Compound & Space group & Theory & Atomic volume [Å³/atom] \\
\hline
Ge₃SiO₈ & Pmm2 & rigid-ion Morse (force field) & 9 \\